{"formula": "3C-SiC", "sg": "F-43m", "case": "Ag on Si's site, 3C polytype, charge +1, spin 1, about C3v symmetry, nucleus: Si with 4 C at 1.88 to 1.89 Å, 1.88 Å from the atom with the most spin, mean of 3 alike", "xc": "DD-PBE0 on HSE06 geometries", "∫(ρ↑ − ρ↓) dV over the atom's Voronoi cell [electrons]": 0.003}
{"formula": "monoclinic HfO2", "case": "Si-Sn pair (Si(Hf)–Sn(Hf)), charge -1, spin 1/2, about C1 symmetry, nucleus: Sn with 6 O at 2.05 to 2.44 Å, part of the defect and with the most spin", "xc": "DD-PBE0 on HSE06 geometries", "remark": "this charge is never the stable one", "∫(ρ↑ − ρ↓) dV over the atom's Voronoi cell [electrons]": 0.410}